Relaxed structures from a DFT study of Ba on Al's site in InAlP2 (P-4m2)

They can include metastable forms and reference structures, such as a clean host or a free molecule. Learned potentials proposed many of the starting structures, and made any amorphous part.

A periodic cell (Al11BaIn12P24, charge +1, net moment 2 μB), relaxed in HSE06:
48
Lattice="-4.0164 -8.0328 -5.6938 4.0164 -8.0328 5.6938 -8.0328 4.0164 5.6938" pbc="T T T"
Al -6.114 -6.091 -2.917
Al -1.965 -10.051 -2.761
P -2.048 -12.067 -1.557
P -6.029 -4.073 -1.622
P -2.014 -8.154 -1.461
P -6.051 -8.039 -1.536
P -2.056 -3.287 -1.003
In -8.067 -4.214 -0.119
In -0.045 -16.03 0.031
In -0.078 -12.11 -0.003
In -4.028 -8.094 -0.003
In -0.026 -8.108 0.023
In -4.196 -4.041 0.1
In 0.101 -3.927 0.189
P -7.312 -2.085 1.024
P -0.145 -14.065 1.539
P -8.047 -6.088 1.548
P -4.023 -6.077 1.547
P 0.008 -6.05 1.515
P -4.052 -10.077 1.571
P -0.01 -10.105 1.559
P -3.902 -1.974 1.564
P 0.076 -1.908 1.646
Al -6.05 -10.084 2.847
Al -2.029 -10.061 2.823
Al 1.949 -9.863 2.836
Al -6.033 -6.067 2.833
Al -1.989 -5.99 2.801
Al 1.998 -5.986 2.831
Al -5.83 -2.054 2.893
Al -1.935 -2.013 2.896
Ba -9.576 -1.541 2.877
P -1.941 -8.01 4.046
P -6.105 -12.092 4.143
P -6.085 -8.075 4.14
P -6.05 -4.062 4.141
P -6.094 -0.036 4.142
P 1.989 -7.934 4.152
P -2.021 -4.035 4.152
In -3.974 -7.969 5.503
In -0.013 -8.012 5.691
In -4.038 -4.068 5.688
In -0.017 -4.034 5.702
In -4.038 -0.066 5.69
P -4.093 -6.111 7.236
P -0.117 -6.035 7.245
P -4.035 -2.064 7.233
Al -2.093 -6.061 8.535

A periodic cell (Al11BaIn12P24, charge +1), relaxed in HSE06 with forces of up to 0.15 eV/Å left:
48
Lattice="-4.0164 -8.0328 -5.6938 4.0164 -8.0328 5.6938 -8.0328 4.0164 5.6938" pbc="T T T"
Al -6.098 -6.09 -2.914
Al -1.97 -10.062 -2.766
P -2.055 -12.078 -1.56
P -6.021 -4.074 -1.63
P -2.009 -8.158 -1.47
P -6.056 -8.042 -1.534
P -2.066 -3.29 -1.005
In -8.056 -4.223 -0.136
In -0.081 -12.105 -0.006
In -4.027 -8.085 -0.005
In -0.021 -8.11 0.021
In -0.039 0.019 0.028
In -4.205 -4.035 0.111
In 0.099 -3.941 0.178
P -7.324 -2.096 1.024
P -0.14 -14.072 1.522
P -0.001 -6.053 1.519
P -4.053 -10.072 1.56
P -0.014 -10.102 1.562
P -8.042 -6.077 1.557
P -4.019 -6.073 1.556
P -3.917 -1.969 1.571
P 0.062 -1.932 1.645
Al -6.049 -10.079 2.837
Al -2.035 -10.067 2.819
Al 1.946 -9.858 2.834
Al -6.03 -6.068 2.838
Al -1.991 -5.998 2.812
Al 1.995 -5.995 2.827
Al -5.842 -2.046 2.896
Al -1.947 -2.015 2.899
Ba -9.525 -1.486 2.87
P -6.1 -12.083 4.133
P -6.08 -8.078 4.141
P -1.951 -8.025 4.053
P -6.047 -4.058 4.136
P -6.088 -0.031 4.144
P 1.987 -7.936 4.16
P -2.023 -4.037 4.152
In -3.98 -7.967 5.519
In -0.02 -8.012 5.695
In -4.04 -4.064 5.69
In -0.022 -4.038 5.705
In -4.036 -0.053 5.695
P -4.089 -6.103 7.247
P -4.037 -2.058 7.23
P -0.103 -6.037 7.251
Al -2.082 -6.058 8.536

A periodic cell (Al11BaIn12P24, net moment 1 μB), relaxed in HSE06:
48
Lattice="-4.0164 -8.0328 -5.6938 4.0164 -8.0328 5.6938 -8.0328 4.0164 5.6938" pbc="T T T"
Al -6.082 -6.102 -2.937
P -2.05 -12.055 -1.565
P -6.019 -4.111 -1.65
P -2.004 -8.134 -1.468
P -6.04 -8.044 -1.533
P -2.082 -3.262 -0.969
In -8.031 -4.178 -0.122
In -0.072 -12.115 -0.017
In -4.014 -8.083 0
In -0.015 -8.115 0.018
In -4.233 -3.993 0.126
In 0.088 -3.922 0.173
P -7.418 -2.105 1.097
P -0.138 -14.095 1.488
P -8.032 -6.076 1.541
P -4.021 -6.061 1.548
P 0.005 -6.046 1.506
P -4.047 -10.074 1.565
P -0.006 -10.113 1.559
P -3.913 -1.963 1.613
P 0.082 -1.916 1.643
Al -6.048 -10.083 2.846
Al -2.026 -10.083 2.832
Al -6.028 -6.069 2.841
Al -1.985 -5.998 2.802
Al 1.95 -9.862 2.855
Al -9.985 -6.018 2.925
Al -5.89 -2.046 2.855
Al -1.929 -2.018 2.895
Ba -9.598 -1.45 2.904
P -1.951 -8.018 4.04
P -6.082 -12.097 4.129
P -6.063 -8.078 4.146
P 1.978 -7.92 4.144
P -6.039 -4.056 4.139
P -6.093 -0.035 4.146
P -2.016 -4.042 4.159
In -3.954 -8.035 5.541
In -0.027 -8.043 5.693
In 3.981 -8.025 5.689
In -4.041 -4.079 5.693
In -0.014 -4.043 5.709
In -4.037 -0.051 5.685
P -4.094 -6.12 7.237
P -0.104 -6.052 7.238
P -4.032 -2.059 7.224
Al -2.086 -6.065 8.53
Al -6.037 -1.962 8.518

A periodic cell (Al11BaIn12P24, charge -1), relaxed in HSE06 with forces of up to 0.11 eV/Å left:
48
Lattice="-4.0164 -8.0328 -5.6938 4.0164 -8.0328 5.6938 -8.0328 4.0164 5.6938" pbc="T T T"
Al -6.14 -6.014 -2.943
Ba -1.971 -6.575 -2.771
P -2.062 -12.208 -1.633
P -6.011 -7.985 -1.561
P -5.981 -4.034 -1.631
P -1.96 -3.895 -1.443
P -2.009 -8.918 -0.919
In -0.087 -11.986 -0.077
In -7.951 -3.986 -0.083
In -4.006 -12.022 -0.013
In -8.023 -7.98 -0.009
In -4.003 -3.934 -0.02
In -4.104 -8.069 0.116
P -0.337 -14.018 1.32
P -7.645 -1.937 1.297
P -8.029 -5.963 1.545
P -4.016 -5.969 1.522
P 0 -5.996 1.477
P -3.893 -1.951 1.548
P -4.115 -10.085 1.629
P 0.049 -10.106 1.599
P 0.069 -1.922 1.574
Al -2.019 -10.034 2.8
Al -6.019 -5.993 2.834
Al -1.985 -5.986 2.787
Al -5.892 -1.947 2.791
Al -6.092 -10.058 2.901
Al 2.014 -10.09 2.88
Al -10.019 -6.192 2.87
Al -1.927 -1.972 2.853
P -1.995 -7.987 4.045
P 1.941 -8.074 4.072
P -6.053 -8.001 4.132
P -6.025 -3.966 4.107
P -1.992 -3.996 4.116
P -6.01 0.036 4.137
P -6.059 -12.049 4.192
In -3.982 -7.952 5.606
In 3.905 -8.019 5.627
In -0.034 -8.007 5.662
In -4.006 -3.986 5.657
In -7.994 0.094 5.716
In -7.935 -4.079 5.78
P -4.056 -5.989 7.21
P -0.131 -6.003 7.213
P -4.027 -1.986 7.207
Al -2.079 -5.994 8.534
Al -6.048 -2.102 8.475

A periodic cell (Al11BaIn12P24, net moment 1 μB), relaxed in HSE06 with forces of up to 0.23 eV/Å left:
48
Lattice="-4.0164 -8.0328 -5.6938 4.0164 -8.0328 5.6938 -8.0328 4.0164 5.6938" pbc="T T T"
Al -6.092 -6.043 -2.952
Ba -2.006 -5.954 -2.258
P -2.034 -12.136 -1.614
P -6.016 -8.023 -1.582
P -6.022 -4.058 -1.613
P -1.993 -8.634 -1.199
P -2.018 -3.278 -1.082
In -8.02 -4.022 -0.052
In -4.102 -8.141 0.072
In -4.171 -3.908 0.099
P -0.176 -14.062 1.429
P -0.01 -6.038 1.443
P -7.846 -2.021 1.406
P -8.003 -6.039 1.493
P -3.993 -6.029 1.484
P -4.064 -10.129 1.595
P 0.018 -10.145 1.566
P -3.972 -1.914 1.602
P 0.063 -1.904 1.6
Al -2.011 -10.059 2.829
Al -9.983 -6.155 2.803
Al -6.011 -6.048 2.803
Al -1.984 -6.027 2.786
Al -5.995 -1.988 2.798
Al -1.954 -2.008 2.849
Al -6.073 -10.077 2.855
P -6.055 -12.069 4.145
P -6.027 -8.045 4.11
P -1.999 -8.022 4.071
P 1.979 -7.957 4.092
P -6.01 -4.024 4.085
P -1.988 -4.034 4.097
P -6.047 0.008 4.119
In -8.065 -8.076 5.625
In -3.991 -8.058 5.633
In -4.002 -4.031 5.634
In -4.012 -0.01 5.643
In -0.017 -8.014 5.653
In 3.974 -8.005 5.652
In -7.92 -4.138 5.742
In 0.007 -4.046 5.664
In -7.917 0.118 5.801
P -4.042 -6.036 7.181
P -0.099 -6.034 7.221
P -4.018 -2.025 7.177
Al -2.074 -6.016 8.519
Al -6.022 -5.888 8.474
Al -6.032 -2.016 8.454

A periodic cell (Al11BaIn12P24, charge +3), relaxed in HSE06:
48
Lattice="-4.0164 -8.0328 -5.6938 4.0164 -8.0328 5.6938 -8.0328 4.0164 5.6938" pbc="T T T"
Al -6.146 -6.157 -2.999
P -6.069 -4.162 -1.761
P -2.046 -12.057 -1.516
P -6.144 -8.058 -1.54
P -2.065 -8.141 -1.471
P -2.083 -3.29 -0.961
In -7.946 -4.17 -0.096
In -4.248 -4.191 -0.074
In -0.007 -16.035 0.003
In -0.036 -12.127 -0.007
In -4.086 -8.103 -0.003
In -0.058 -8.114 0.041
In 0.071 -3.979 0.217
P -7.026 -2.05 1.09
P -4.826 -2.034 1.144
P -4.092 -10.115 1.524
P -4.074 -6.087 1.518
P 0.006 -6.073 1.549
P -0.102 -14.126 1.575
P -0.033 -10.144 1.573
P -8.013 -6.043 1.59
P 0.064 -1.921 1.627
Al -2.037 -6 2.723
Al -2.079 -10.11 2.773
Ba -9.431 -1.405 2.752
Al -6.028 -10.111 2.894
Al 1.937 -9.869 2.851
Al -6.025 -6.106 2.884
Al -9.986 -6.041 2.904
Al 1.997 -5.99 2.861
Al -5.912 -2.093 3.207
Al -1.665 -2.053 3.167
P -2.004 -8.014 3.91
P -6.026 -12.106 4.196
P -6.029 -8.118 4.199
P 2.002 -7.952 4.173
P -2.11 -4.095 4.154
P -6.034 -4.153 4.269
P -6.074 -0.009 4.251
In -3.886 -7.965 5.512
In -0.102 -7.987 5.534
In -0.053 -4.09 5.695
In -4.043 -4.102 5.822
In -4.045 -0.058 5.808
P -0.149 -6.12 7.191
P -4.076 -6.171 7.316
P -4.019 -2.072 7.308
Al -2.06 -6.075 8.583

A periodic cell (Al11BaIn12P24, charge +1), relaxed in HSE06:
48
Lattice="-4.0164 -8.0328 -5.6938 4.0164 -8.0328 5.6938 -8.0328 4.0164 5.6938" pbc="T T T"
In -4.031 -7.989 -5.647
Al -6.063 -6.095 -2.934
Al -1.954 -10.042 -2.763
P -6.028 -4.088 -1.655
P -2.043 -12.065 -1.553
P -2.005 -8.091 -1.527
P -6.058 -8.044 -1.539
P -2.1 -3.301 -0.987
In -8.057 -4.229 -0.151
In -0.069 -12.121 0.01
In -4.005 -8.074 -0.037
In -0.042 -8.105 0.001
In -4.239 -4.032 0.11
In 0.076 -3.927 0.202
P -7.383 -2.129 1.057
P -4.05 -10.057 1.547
P -8.043 -6.091 1.537
P -4.027 -6.075 1.549
P -0.007 -6.06 1.528
P -0.061 -14.068 1.564
P -0.015 -10.095 1.555
P -3.925 -1.957 1.573
P 0.059 -1.916 1.661
Al -6.049 -10.082 2.831
Al -2.036 -10.071 2.813
Al -6.038 -6.078 2.833
Al -2.004 -5.997 2.81
Al 1.996 -5.988 2.833
Al 1.933 -9.851 2.854
Al -5.864 -2.066 2.882
Al -1.953 -2.026 2.907
Ba -9.423 -1.37 2.902
P -6.103 -12.095 4.12
P -6.079 -8.084 4.139
P -1.945 -8.03 4.052
P -6.049 -4.071 4.138
P -6.116 -0.046 4.144
P 2.001 -7.928 4.178
P -2.03 -4.047 4.163
In -3.972 -8.011 5.518
In -0.018 -8.004 5.694
In -4.052 -4.087 5.697
In -0.017 -4.033 5.704
In -4.046 -0.071 5.685
P -4.104 -6.136 7.25
P -0.094 -6.033 7.25
P -4.041 -2.072 7.226
Al -2.086 -6.071 8.531

A periodic cell (Al11BaIn12P24, charge +1), relaxed in HSE06:
48
Lattice="-4.0164 -8.0328 -5.6938 4.0164 -8.0328 5.6938 -8.0328 4.0164 5.6938" pbc="T T T"
In -4.045 -8.007 -5.66
Al -6.084 -6.097 -2.922
Al -1.966 -10.042 -2.761
P -2.049 -12.06 -1.555
P -6.017 -4.084 -1.636
P -2.006 -8.114 -1.495
P -6.057 -8.045 -1.535
P -2.074 -3.266 -0.979
In -8.057 -4.239 -0.153
In -0.076 -12.114 0
In -4.017 -8.085 -0.02
In -0.034 -8.108 0.014
In -4.215 -4.033 0.121
In 0.098 -3.933 0.202
P -7.323 -2.112 1.019
P -0.108 -14.072 1.539
P -8.051 -6.089 1.543
P -0.001 -6.056 1.524
P -4.046 -10.069 1.556
P -0.013 -10.098 1.56
P -4.026 -6.079 1.551
P -3.922 -1.968 1.579
P 0.063 -1.922 1.652
Al -6.046 -10.084 2.831
Al -2.031 -10.07 2.82
Al 1.941 -9.839 2.843
Al -6.038 -6.077 2.829
Al -1.998 -5.997 2.808
Al 1.995 -5.982 2.833
Al -5.841 -2.059 2.903
Al -1.948 -2.02 2.904
Ba -9.501 -1.436 2.88
P -6.102 -12.093 4.125
P -6.087 -8.083 4.133
P -1.946 -8.025 4.054
P -6.052 -4.073 4.137
P -6.105 -0.038 4.146
P 1.994 -7.92 4.167
P -2.029 -4.043 4.157
In -3.982 -7.978 5.501
In -0.016 -8.011 5.697
In -4.049 -4.079 5.693
In -0.022 -4.037 5.703
In -4.042 -0.07 5.689
P -4.099 -6.124 7.245
P -4.04 -2.069 7.231
P -0.101 -6.036 7.25
Al -2.087 -6.066 8.532

A periodic cell (Al11BaIn12P24, charge +2, net moment 1 μB), relaxed in DD-RSH-CAM:
48
Lattice="-4.0164 -8.0328 -5.6938 4.0164 -8.0328 5.6938 -8.0328 4.0164 5.6938" pbc="T T T"
Al -6.137 -6.152 -3.015
Al -1.944 -10.035 -2.731
P -6.077 -4.161 -1.762
P -2.063 -12.069 -1.554
P -2.019 -8.072 -1.519
P -6.125 -8.044 -1.542
P -2.074 -3.289 -0.952
In -7.953 -4.183 -0.093
In -4.249 -4.182 -0.069
In -0.008 -16.042 0.02
In -0.09 -12.152 0.003
In -0.082 -8.152 0.048
In -4.021 -8.092 -0.027
In -8.044 -8.093 0.116
In 0.077 -3.985 0.221
P -7.04 -2.053 1.09
P -4.838 -2.029 1.15
P -0.122 -14.113 1.548
P -4.081 -10.095 1.527
P -4.066 -6.083 1.528
P 0.009 -6.091 1.541
P -0.021 -10.15 1.573
P -8.016 -6.05 1.609
P 0.087 -1.932 1.643
Al -2.023 -5.992 2.722
Ba -9.497 -1.43 2.739
Al -2.062 -10.109 2.767
Al -6.018 -10.105 2.891
Al 1.928 -9.889 2.851
Al -6.019 -6.108 2.887
Al 1.987 -6.006 2.865
Al -5.93 -2.099 3.206
Al -1.641 -2.04 3.176
P -2.014 -8.008 3.908
P -2.1 -4.085 4.148
P -6.032 -12.107 4.184
P -6.053 -8.117 4.198
P 2.004 -7.974 4.176
P -6.036 -4.156 4.269
P -6.062 -0.014 4.251
In -3.905 -7.967 5.513
In -0.108 -7.979 5.535
In -0.038 -4.079 5.701
In -4.039 -4.095 5.813
P -0.155 -6.113 7.204
P -4.08 -6.164 7.315
P -4.018 -2.077 7.318
Al -2.069 -6.08 8.581

A periodic cell (Al11BaIn12P24, charge +1, net moment 2 μB), relaxed in DD-RSH-CAM:
48
Lattice="-4.0164 -8.0328 -5.6938 4.0164 -8.0328 5.6938 -8.0328 4.0164 5.6938" pbc="T T T"
Al -6.117 -6.093 -2.919
Al -1.963 -10.052 -2.76
P -2.047 -12.068 -1.563
P -6.03 -4.074 -1.631
P -2.015 -8.149 -1.473
P -6.052 -8.038 -1.541
P -2.057 -3.281 -1.003
In -8.069 -4.214 -0.119
In -0.046 -16.029 0.032
In -0.078 -12.112 -0.002
In -4.028 -8.093 -0.004
In -0.027 -8.11 0.021
In -4.199 -4.041 0.1
In 0.102 -3.926 0.19
P -7.305 -2.085 1.024
P 0.008 -6.052 1.517
P -0.14 -14.065 1.553
P -4.053 -10.076 1.576
P -0.01 -10.107 1.565
P -8.046 -6.089 1.554
P -4.023 -6.078 1.553
P -3.899 -1.974 1.57
P 0.078 -1.905 1.654
Al -6.05 -10.084 2.848
Al -2.03 -10.061 2.823
Al 1.948 -9.862 2.838
Al -6.033 -6.067 2.834
Al -1.988 -5.989 2.8
Al -5.829 -2.055 2.893
Al -1.933 -2.013 2.897
Ba -9.566 -1.535 2.879
P -1.939 -8.009 4.038
P -6.108 -12.092 4.136
P -6.087 -8.075 4.134
P 1.989 -7.93 4.147
P -6.051 -4.062 4.135
P -2.021 -4.035 4.148
P -6.096 -0.037 4.135
In -3.974 -7.968 5.502
In -0.013 -8.015 5.69
In -4.04 -4.071 5.689
In -0.017 -4.034 5.702
In -4.04 -0.067 5.689
P -4.097 -6.114 7.242
P -4.034 -2.065 7.238
P -0.121 -6.036 7.25
Al -2.096 -6.062 8.535
Al -6.035 -1.968 8.523

A periodic cell (Al11BaIn12P24, charge +1), relaxed in DD-RSH-CAM with forces of up to 0.16 eV/Å left:
48
Lattice="-4.0164 -8.0328 -5.6938 4.0164 -8.0328 5.6938 -8.0328 4.0164 5.6938" pbc="T T T"
In -4.055 -8.011 -5.662
Al -6.099 -6.091 -2.915
Al -1.968 -10.061 -2.764
P -2.055 -12.078 -1.563
P -6.024 -4.075 -1.638
P -2.01 -8.149 -1.483
P -6.057 -8.042 -1.54
P -2.069 -3.284 -1.004
In -8.059 -4.224 -0.136
In -0.08 -12.11 -0.002
In -4.027 -8.083 -0.008
In -0.023 -8.112 0.019
In -4.211 -4.036 0.11
In 0.098 -3.94 0.18
P -7.316 -2.099 1.025
P -0.131 -14.072 1.539
P 0 -6.055 1.524
P -4.053 -10.07 1.563
P -0.015 -10.103 1.567
P -8.042 -6.079 1.562
P -4.019 -6.074 1.562
P -3.914 -1.97 1.576
P 0.064 -1.931 1.652
Al -6.049 -10.079 2.836
Al -2.037 -10.067 2.818
Al 1.944 -9.858 2.835
Al -6.03 -6.069 2.837
Al -1.99 -5.997 2.812
Al 1.995 -5.995 2.827
Al -5.84 -2.047 2.896
Al -1.945 -2.017 2.899
Ba -9.51 -1.471 2.871
P -1.95 -8.025 4.046
P -6.103 -12.083 4.126
P -6.083 -8.079 4.135
P -6.048 -4.059 4.129
P -2.023 -4.038 4.147
P -6.091 -0.032 4.138
P 1.988 -7.934 4.156
In -3.98 -7.969 5.518
In -0.021 -8.013 5.695
In -4.041 -4.067 5.691
In -0.022 -4.039 5.706
In -4.038 -0.055 5.694
P -4.038 -2.059 7.235
P -4.092 -6.106 7.253
P -0.104 -6.038 7.256
Al -2.084 -6.059 8.536

A periodic cell (Al11BaIn12P24, net moment 1 μB), relaxed in DD-RSH-CAM:
48
Lattice="-4.0164 -8.0328 -5.6938 4.0164 -8.0328 5.6938 -8.0328 4.0164 5.6938" pbc="T T T"
Al -6.082 -6.103 -2.939
Al -1.95 -10.031 -2.766
P -6.022 -4.112 -1.658
P -2.049 -12.052 -1.569
P -2.003 -8.121 -1.483
P -6.042 -8.044 -1.539
P -2.086 -3.256 -0.97
In -8.036 -4.185 -0.126
In -0.072 -12.12 -0.011
In -4.013 -8.081 -0.004
In -0.019 -8.116 0.018
In -4.237 -3.994 0.125
In 0.083 -3.92 0.175
P -7.397 -2.108 1.088
P -0.126 -14.098 1.506
P -8.033 -6.079 1.548
P 0.005 -6.047 1.511
P -4.048 -10.073 1.568
P -0.007 -10.114 1.566
P -4.02 -6.063 1.554
P -3.913 -1.966 1.623
P 0.084 -1.916 1.654
Al -6.049 -10.083 2.844
Al -2.028 -10.084 2.831
Al -6.028 -6.07 2.84
Al -1.984 -5.998 2.8
Al 1.947 -9.86 2.859
Al -5.886 -2.046 2.862
Al -1.929 -2.02 2.897
Ba -9.575 -1.433 2.897
P -1.949 -8.019 4.032
P -6.088 -12.097 4.121
P -6.067 -8.079 4.14
P 1.978 -7.914 4.138
P -6.042 -4.059 4.134
P -6.099 -0.035 4.141
P -2.016 -4.044 4.154
In -3.954 -8.03 5.535
In -0.026 -8.049 5.693
In 3.977 -8.026 5.693
In -4.043 -4.082 5.694
In -0.014 -4.045 5.709
In -4.04 -0.053 5.683
P -4.098 -6.124 7.245
P -0.105 -6.055 7.245
P -4.033 -2.06 7.229
Al -2.088 -6.067 8.529
Al -6.037 -1.957 8.517

A periodic cell (Al11BaIn12P24, charge -1), relaxed in DD-RSH-CAM with forces of up to 0.12 eV/Å left:
48
Lattice="-4.0164 -8.0328 -5.6938 4.0164 -8.0328 5.6938 -8.0328 4.0164 5.6938" pbc="T T T"
Al -6.142 -6.015 -2.945
Ba -1.972 -6.582 -2.769
P -2.061 -12.212 -1.642
P -6.009 -7.983 -1.568
P -5.98 -4.035 -1.64
P -1.96 -3.903 -1.453
P -2.009 -8.931 -0.914
In -0.089 -11.981 -0.079
In -7.949 -3.986 -0.085
In -4.002 -12.018 -0.014
In -8.022 -7.978 -0.009
In -4.003 -3.933 -0.022
In -4.107 -8.068 0.118
P -0.335 -14.014 1.326
P -7.646 -1.936 1.305
P -8.03 -5.961 1.55
P -4.016 -5.966 1.527
P -0.002 -5.994 1.479
P -4.117 -10.084 1.637
P 0.049 -10.106 1.607
P -3.891 -1.951 1.554
P 0.072 -1.919 1.581
Al -2.02 -10.033 2.8
Al -6.019 -5.993 2.834
Al -1.985 -5.985 2.787
Al -5.89 -1.946 2.792
Al -6.094 -10.059 2.903
Al 2.014 -10.091 2.882
Al -10.018 -6.194 2.871
Al -1.925 -1.972 2.854
P -1.995 -7.986 4.039
P 1.939 -8.075 4.066
P -6.054 -8.001 4.127
P -6.025 -3.965 4.099
P -1.99 -3.996 4.111
P -6.01 0.036 4.132
P -6.06 -12.05 4.19
In 3.903 -8.018 5.627
In -3.983 -7.95 5.606
In -0.035 -8.006 5.663
In -4.006 -3.986 5.655
In -7.995 0.097 5.716
In -7.932 -4.08 5.781
P -4.058 -5.989 7.216
P -0.134 -6.001 7.217
P -4.026 -1.985 7.212
Al -2.081 -5.994 8.535
Al -6.049 -2.105 8.471

A periodic cell (Al11BaIn12P24, net moment 1 μB), relaxed in DD-RSH-CAM with forces of up to 0.26 eV/Å left:
48
Lattice="-4.0164 -8.0328 -5.6938 4.0164 -8.0328 5.6938 -8.0328 4.0164 5.6938" pbc="T T T"
Al -6.094 -6.044 -2.955
Ba -2.006 -5.954 -2.253
P -2.034 -12.138 -1.62
P -6.016 -8.022 -1.59
P -6.023 -4.06 -1.622
P -1.994 -8.64 -1.199
P -2.02 -3.272 -1.082
In -8.019 -4.021 -0.054
In -4.107 -8.141 0.073
In -4.176 -3.907 0.099
P -0.172 -14.062 1.437
P -0.012 -6.038 1.445
P -7.851 -2.021 1.415
P -8.002 -6.038 1.498
P -3.992 -6.029 1.49
P -4.064 -10.129 1.602
P 0.018 -10.148 1.572
P -3.97 -1.914 1.608
P 0.064 -1.902 1.607
Al -2.011 -10.059 2.83
Al -9.981 -6.157 2.802
Al -6.01 -6.049 2.803
Al -1.983 -6.027 2.786
Al -5.993 -1.987 2.797
Al -1.952 -2.009 2.849
Al -6.073 -10.077 2.855
P -6.056 -12.069 4.14
P -6.026 -8.045 4.104
P -1.999 -8.022 4.065
P 1.979 -7.953 4.084
P -6.009 -4.023 4.076
P -1.987 -4.035 4.092
P -6.048 0.008 4.112
In -8.065 -8.076 5.624
In -3.991 -8.058 5.634
In -4.001 -4.031 5.634
In -4.012 -0.01 5.641
In -0.015 -8.015 5.652
In 3.973 -8.006 5.651
In -7.915 -4.139 5.743
In 0.008 -4.046 5.665
In -7.915 0.12 5.801
P -4.044 -6.037 7.186
P -0.102 -6.035 7.226
P -4.018 -2.025 7.181
Al -2.076 -6.016 8.52
Al -6.023 -5.886 8.475
Al -6.033 -2.015 8.451

A periodic cell (Al11BaIn12P24, charge +3), relaxed in DD-RSH-CAM:
48
Lattice="-4.0164 -8.0328 -5.6938 4.0164 -8.0328 5.6938 -8.0328 4.0164 5.6938" pbc="T T T"
Al -6.146 -6.158 -3.003
P -6.072 -4.164 -1.768
P -2.047 -12.055 -1.523
P -6.149 -8.059 -1.55
P -2.065 -8.129 -1.487
P -2.082 -3.281 -0.957
In -7.948 -4.169 -0.094
In -4.247 -4.196 -0.077
In -0.006 -16.031 0.005
In -0.039 -12.13 -0.005
In -4.085 -8.103 -0.01
In -0.063 -8.119 0.04
In 0.072 -3.979 0.218
P -7.02 -2.049 1.094
P -4.821 -2.036 1.151
P -4.093 -10.115 1.528
P -4.074 -6.09 1.524
P -0.094 -14.125 1.591
P -0.032 -10.149 1.582
P 0.007 -6.078 1.553
P -8.014 -6.042 1.598
P 0.064 -1.917 1.632
Al -2.036 -5.999 2.721
Al -2.079 -10.111 2.773
Ba -9.423 -1.397 2.758
Al -6.027 -10.111 2.896
Al 1.936 -9.869 2.854
Al -6.025 -6.106 2.885
Al -9.986 -6.037 2.906
Al 1.997 -5.988 2.859
Al -5.909 -2.095 3.21
Al -1.673 -2.053 3.159
P -2 -8.014 3.902
P -2.115 -4.093 4.146
P -6.028 -12.107 4.19
P -6.031 -8.118 4.195
P 2.006 -7.948 4.166
P -6.075 -0.01 4.246
P -6.034 -4.155 4.266
In -3.885 -7.964 5.51
In -0.098 -7.989 5.532
In -0.055 -4.091 5.692
In -4.043 -4.105 5.825
In -4.046 -0.058 5.808
P -0.152 -6.122 7.196
P -4.079 -6.177 7.324
P -4.018 -2.073 7.314
Al -2.063 -6.076 8.583

A periodic cell (Al11BaIn12P24, charge +1), relaxed in DD-RSH-CAM:
48
Lattice="-4.0164 -8.0328 -5.6938 4.0164 -8.0328 5.6938 -8.0328 4.0164 5.6938" pbc="T T T"
In -4.031 -7.989 -5.644
Al -6.063 -6.096 -2.935
Al -1.952 -10.042 -2.761
P -6.029 -4.088 -1.663
P -2.043 -12.064 -1.558
P -2.006 -8.082 -1.542
P -6.059 -8.044 -1.545
P -2.101 -3.291 -0.985
In -8.06 -4.233 -0.154
In -0.07 -12.125 0.013
In -4.004 -8.073 -0.041
In -0.045 -8.107 -0.002
In -4.245 -4.031 0.113
In 0.078 -3.926 0.206
P -7.373 -2.131 1.053
P -8.043 -6.093 1.543
P -0.007 -6.064 1.532
P -0.053 -14.07 1.578
P -4.05 -10.055 1.551
P -0.016 -10.096 1.56
P -4.027 -6.077 1.554
P -3.922 -1.957 1.582
P 0.06 -1.914 1.671
Al -6.049 -10.081 2.83
Al -2.037 -10.072 2.812
Al -6.037 -6.079 2.833
Al -2.004 -5.996 2.809
Al 1.996 -5.987 2.832
Al 1.932 -9.849 2.855
Al -5.862 -2.066 2.884
Al -1.952 -2.027 2.91
Ba -9.412 -1.361 2.901
P -1.943 -8.031 4.045
P -6.107 -12.095 4.112
P -6.083 -8.084 4.133
P -6.05 -4.072 4.132
P -6.119 -0.047 4.139
P 2.002 -7.925 4.174
P -2.03 -4.049 4.159
In -3.972 -8.01 5.514
In -0.019 -8.006 5.694
In -4.053 -4.091 5.699
In -0.018 -4.033 5.705
In -4.049 -0.073 5.684
P -4.042 -2.074 7.231
P -4.107 -6.14 7.257
P -0.096 -6.034 7.256
Al -2.088 -6.072 8.53

A periodic cell (Al11BaIn12P24, charge +1), relaxed in DD-RSH-CAM:
48
Lattice="-4.0164 -8.0328 -5.6938 4.0164 -8.0328 5.6938 -8.0328 4.0164 5.6938" pbc="T T T"
In -4.044 -8.004 -5.655
Al -6.084 -6.098 -2.924
Al -1.963 -10.04 -2.758
P -2.048 -12.059 -1.558
P -6.02 -4.085 -1.645
P -2.006 -8.102 -1.512
P -6.059 -8.045 -1.541
P -2.077 -3.259 -0.977
In -8.061 -4.242 -0.154
In -0.076 -12.119 0.005
In -4.014 -8.083 -0.026
In -0.037 -8.11 0.011
In -4.221 -4.034 0.121
In 0.097 -3.932 0.206
P -7.317 -2.115 1.019
P -8.051 -6.091 1.548
P -0.001 -6.059 1.528
P -0.097 -14.073 1.557
P -4.046 -10.066 1.558
P -0.013 -10.099 1.564
P -4.025 -6.082 1.556
P -3.919 -1.969 1.585
P 0.064 -1.919 1.662
Al -6.047 -10.084 2.829
Al -2.033 -10.071 2.818
Al 1.939 -9.837 2.846
Al -6.038 -6.079 2.828
Al -1.997 -5.997 2.807
Al 1.995 -5.98 2.833
Al -5.84 -2.061 2.902
Al -1.947 -2.022 2.906
Ba -9.483 -1.418 2.88
P -1.944 -8.027 4.046
P -6.106 -12.093 4.117
P -6.09 -8.084 4.128
P -6.053 -4.074 4.131
P -6.11 -0.041 4.139
P 1.995 -7.917 4.165
P -2.03 -4.045 4.153
In -3.982 -7.98 5.498
In -0.017 -8.012 5.698
In -4.051 -4.083 5.695
In -0.022 -4.037 5.704
In -4.045 -0.072 5.688
P -4.041 -2.071 7.235
P -4.103 -6.13 7.252
P -0.102 -6.036 7.256
Al -2.09 -6.068 8.532
